Simulation summary

transition-state theory on rev-vdW-DF2//r²SCAN+rVV10 predicts that the reaction CH3O3S* → CH3* + O3S* at a full inhibitor layer of methanesulfonic acid (bound by MeSO3H → CH3SO3* + ½ H2; 5.9 per nm²) on bare Mo(110) slab (1.54 nm² cell) (remark: r2SCAN+rVV10 missed its lab check on layers' densities and losses; from a constrained structure, not a true saddle; its electronic state is in doubt; other bonds change too; the path was followed in a higher electronic state; the saddle may be that of another motion; with estimated vibrations) has a log10 of the first-order rate constant of the forward reaction in s⁻¹ at 250 °C of 0.6. transition-state theory on rev-vdW-DF2//r²SCAN+rVV10 gives the reaction C2H3O2* → C2H3O* + O* at a full inhibitor layer of acetic acid (bound by AcOH + OH* → C2H3O2* + H2O; 3.8 per nm²) on disordered RuO2 layer on Ru(0001), with 3.8 OH per nm² (a model of ruthenium's native oxide) (1.57 nm² cell) (remark: r2SCAN+rVV10 missed its lab check on layers' densities and losses; a lower path may exist; its electronic state is in doubt; one patch of a glass that a learned potential made; with estimated vibrations) a log10 of the first-order rate constant of the forward reaction in s⁻¹ at 250 °C of -4.8. transition-state theory on rev-vdW-DF2//r²SCAN+rVV10 predicts that the reaction C2H5S2* → C2H5S* + S* at a full inhibitor layer of 1,2-ethanedithiol (bound by ethanedithiol → C2H5S2* + ½ H2; 6.1 per nm²) on bare Cu(111) slab (1.48 nm² cell) (remark: r2SCAN+rVV10 missed its lab check on layers' densities and losses; a surface atom is also pulled from its site; with estimated vibrations) has a log10 of the first-order rate constant of the forward reaction in s⁻¹ at 250 °C of 3.1. transition-state theory on optB88-vdW//r²SCAN+rVV10 gives the reaction C4H9S* → C4H9* + S* at a full inhibitor layer of butanethiol (bound by BuSH → C4H9S* + ½ H2; 5.3 per nm²) on (110) face of tungsten with a half monolayer of atomic oxygen adsorbed in threefold hollow positions (2×1 periodicity) (1.70 nm² cell) (remark: r2SCAN+rVV10 missed its lab check on layers' densities and losses; with estimated vibrations) a log10 of the first-order rate constant of the forward reaction in s⁻¹ at 250 °C of 5.2. transition-state theory on optB88-vdW//r²SCAN+rVV10 gives the reaction PC4H10O3* → C4H8 + PH2O3* at a full inhibitor layer of butylphosphonic acid (bound by BuPO3H2 → PC4H10O3* + ½ H2; 5.6 per nm²) on clean TiN(100) surface (1.78 nm² cell) (remark: r2SCAN+rVV10 missed its lab check on layers' densities and losses; other bonds change too; the saddle may be that of another motion; with estimated vibrations) a log10 of the first-order rate constant of the forward reaction in s⁻¹ at 250 °C of -26.8. transition-state theory on optB88-vdW//r²SCAN+rVV10 gives the reaction C4H10O3P* + H* → C4H10 + HO3P* at a full inhibitor layer of butylphosphonic acid (bound by BuPO3H2 + OH* → PC4H10O3* + H2O; 1.4 per nm²) on amorphous WO3 with 4.1 × 10¹⁴ OH/cm² (model of W native oxide) (1.46 nm² cell) (remark: r2SCAN+rVV10 missed its lab check on layers' densities and losses; a lower path may exist; one patch of a glass that a learned potential made; with estimated vibrations) a log10 of the first-order rate constant of the forward reaction in s⁻¹ at 250 °C of -12.9. transition-state theory on optB88-vdW//r²SCAN+rVV10 predicts that the reaction C3H4F3S* → C3H3F3 + S* + H* at a full inhibitor layer of CF3C2H4SH (bound by CF3C2H4SH + OH* → C3H4SF3* + H2O; 3.3 per nm²) on amorphous HfO2 with 6.7×10¹⁴ OH/cm² (1.19 nm² cell) (remark: r2SCAN+rVV10 missed its lab check on layers' densities and losses; one patch of a glass that a learned potential made; with estimated vibrations) has a log10 of the first-order rate constant of the forward reaction in s⁻¹ at 250 °C of -4.2. transition-state theory on rev-vdW-DF2//r²SCAN+rVV10 predicts that the reaction C6H6O3P* + H* → C6H6 + HO3P* at a full inhibitor layer of phenylphosphonic acid (bound by PhPO3H2 + OH* → PC6H6O3* + H2O; 3.4 per nm²) on amorphous SiO2 with 4.1×10¹⁴ OH/cm² (1.45 nm² cell) (remark: r2SCAN+rVV10 missed its lab check on layers' densities and losses; one patch of a glass that a learned potential made; other bonds change too; the slab has a lower form; with estimated vibrations) has a log10 of the first-order rate constant of the forward reaction in s⁻¹ at 250 °C of -15.5.